Computed values

compound  symmetry  case  functional  remark  result  experiment
1T-platinum disulphide  P$\bar{3}$m1, no. 164  titanium substitutional on platinum, 1/9 substitution  HSE06+D3(BJ)  -  calculated largest eigenvalue gap in the neighborhood of the Fermi level 1.313 eV; calculated energy separation between the highest filled and lowest empty states 1.313 eV  undoped PtS2 (P-3m1): band gap 0.95 eV (layer-type structure)
AlCdSbSe  R3m, no. 160  tin substitutional on antimony, 1/16 substitution  PBEsol  doubtful  net μ$_{spin}$ per cell 0.485 Bohr magnetons; maximum spin magnetic moment on a single atom 0.050 Bohr magnetons  -
rock-salt TiC  Fm-3m  Re substituting for Ti, 1 in 16  r2SCAN-L  -  N(E) within ~0.4 eV of E$_{F}$ 0.273 states/eV per atom  -
Co$_{3}$Zn intermetallic  P4/mmm, no. 123  -  PET-OMat-S (machine-learned potential)  without LO-TO splitting  highest optical phonon frequency at Γ 267 cm^-1  -